First-principles data

- Au3GaSb2 in I4/mmm: r²SCAN electronic DOS in a window of about ±0.2 eV centered on the Fermi energy 0.358 states/eV per atom
- BaCaMg2In2 in P-3m1: r²SCAN electronic DOS in a window of about ±0.2 eV centered on the Fermi energy 0.535 states/eV per atom, ħω_p (directional average) 3.122 eV, Drude plasma frequency for light polarized in the basal plane 3.248 eV, intraband plasma energy for polarisation parallel to the c axis 2.855 eV, ρ_0λ averaged over transport directions 26.39 10⁻¹⁶ Ω m², bulk resistivity × MFP, basal plane 24.97 10⁻¹⁶ Ω m²
- Zr4HfRu in P4/mmm: GGA-PBEsol electronic DOS in a window of about ±0.2 eV centered on the Fermi energy 1.019 states/eV per atom, Voigt–Reuss–Hill shear modulus 52.94 GPa, aggregate Young's modulus Y (VRH) 138.4 GPa, C11 218.1 GPa, C12 71.92 GPa, C13 90.08 GPa
- Pt2CuAl6 in P-3m1: GGA-PBEsol electronic DOS in a window of about ±0.2 eV centered on the Fermi energy 0.341 states/eV per atom
- MnB4 in Pnnm: HSE electronic DOS in a window of about ±0.2 eV centered on the Fermi energy 0.056 states/eV per atom, spin polarization ratio near the Fermi energy -20.21 %, highest spin magnetic moment among all atomic sites 0.791 Bohr magnetons
- Ta2TiWSi4 in Pmm2: GGA-PBEsol electronic DOS in a window of about ±0.2 eV centered on the Fermi energy 0.436 states/eV per atom
- CaCuZnAl in R3m: vdW-DF3-opt2 electronic DOS in a window of about ±0.2 eV centered on the Fermi energy 0.424 states/eV per atom, mean carrier speed at the Fermi energy 6.618 10⁵ m/s
- CaMgAg in I4mm: TM (remark: doubtful) electronic DOS in a window of about ±0.2 eV centered on the Fermi energy 0.532 states/eV per atom
- TiCuPt in P63/mmc: DFT-LDA electronic DOS in a window of about ±0.2 eV centered on the Fermi energy 0.729 states/eV per atom
- HfTiSe2Te2 in P-3m1: DFT-LDA electronic DOS in a window of about ±0.2 eV centered on the Fermi energy 0.424 states/eV per atom
- Sc6Ga2N in Fm-3m, +0.5% biaxial strain in the (001) plane: SCAN electronic DOS in a window of about ±0.2 eV centered on the Fermi energy 0.904 states/eV per atom
- TaRu5Si4 in P4/mmm, +1.5% biaxial strain in the (110) plane: GGA-PBEsol electronic DOS in a window of about ±0.2 eV centered on the Fermi energy 0.387 states/eV per atom, avg. in-plane stress (+ = tension) 5.403 GPa
- CaIn3 in Pm-3m: mTASK electronic DOS in a window of about ±0.2 eV centered on the Fermi energy 0.361 states/eV per atom, mean carrier speed at the Fermi energy 11.61 10⁵ m/s
- Ti4InC2S in P-6m2: r²SCAN electronic DOS in a window of about ±0.2 eV centered on the Fermi energy 0.264 states/eV per atom
- W2O2IBr3 in P1: r²SCAN electronic DOS in a window of about ±0.2 eV centered on the Fermi energy 0.269 states/eV per atom
- V4In3 in P6/mmm, keeping the Ti4In3 lattice: GGA-PBEsol electronic DOS in a window of about ±0.2 eV centered on the Fermi energy 1.137 states/eV per atom
- Au3Zn in P4/mmm: vdW-DF-cx electronic DOS in a window of about ±0.2 eV centered on the Fermi energy 0.276 states/eV per atom, mean carrier speed at the Fermi energy 11.48 10⁵ m/s, Voigt–Reuss–Hill shear modulus 16.37 GPa, aggregate Young's modulus Y (VRH) 47.43 GPa, C11 164.2 GPa, C12 147.0 GPa
- HfNbPd in P4/nmm: SCAN electronic DOS in a window of about ±0.2 eV centered on the Fermi energy 0.716 states/eV per atom
- Y2Sb in P4/nmm: HSE electronic DOS in a window of about ±0.2 eV centered on the Fermi energy 0.634 states/eV per atom, Voigt–Reuss–Hill shear modulus 40.34 GPa, aggregate Young's modulus Y (VRH) 100.2 GPa, C11 104.9 GPa, C12 44.09 GPa, C13 33.43 GPa
- CdAl4N4Te in R3m: optB86b-vdW electronic DOS in a window of about ±0.2 eV centered on the Fermi energy 0.138 states/eV per atom
- AlB2-type scandium diboride in P6/mmm: DFT-LDA electronic DOS in a window of about ±0.2 eV centered on the Fermi energy 0.306 states/eV per atom, mean carrier speed at the Fermi energy 6.058 10⁵ m/s
- LiCaRuGa3 in R3m, +1.5% biaxial strain in the (0001) plane: GGA-PBEsol electronic DOS in a window of about ±0.2 eV centered on the Fermi energy 0.636 states/eV per atom, avg. in-plane stress (+ = tension) 2.051 GPa
- TaIr5 in Cmmm, +1.5% biaxial (001) strain at constant perpendicular cell length: r²SCAN electronic DOS in a window of about ±0.2 eV centered on the Fermi energy 0.585 states/eV per atom, strain energy per atom 16.22 meV/atom, avg. in-plane stress (+ = tension) 11.28 GPa
- RuNi2Si3 in P4/mmm, keeping the RuNi2Ga3 lattice: HSE electronic DOS in a window of about ±0.2 eV centered on the Fermi energy 0.198 states/eV per atom
- MgPt2In in P4/mmm: DFT-LDA electronic DOS in a window of about ±0.2 eV centered on the Fermi energy 0.249 states/eV per atom
- fluorite-type PtSn2 in Fm-3m: BEEF-vdW electronic DOS in a window of about ±0.2 eV centered on the Fermi energy 0.378 states/eV per atom, mean carrier speed at the Fermi energy 8.942 10⁵ m/s
- TaIr3 in P63/mmc: HSE electronic DOS in a window of about ±0.2 eV centered on the Fermi energy 0.265 states/eV per atom
- BaCu4P2 in R-3m: optB88-vdW electronic DOS in a window of about ±0.2 eV centered on the Fermi energy 0.231 states/eV per atom
- ScMo2Si2 in P4/mbm: DFT-LDA electronic DOS in a window of about ±0.2 eV centered on the Fermi energy 0.737 states/eV per atom
- TiNiSi4 in R-3m: HSE12s electronic DOS in a window of about ±0.2 eV centered on the Fermi energy 0.273 states/eV per atom
- HfZrTa2Ge2 in I4mm: GGA-PBEsol electronic DOS in a window of about ±0.2 eV centered on the Fermi energy 0.459 states/eV per atom, Voigt–Reuss–Hill shear modulus 68.84 GPa, aggregate Young's modulus Y (VRH) 181.2 GPa, C11 212.7 GPa, C12 181.9 GPa, C13 91.00 GPa
- Mg6Al2N in Fm-3m, keeping the Mg6In2N lattice: HSE electronic DOS in a window of about ±0.2 eV centered on the Fermi energy 0.402 states/eV per atom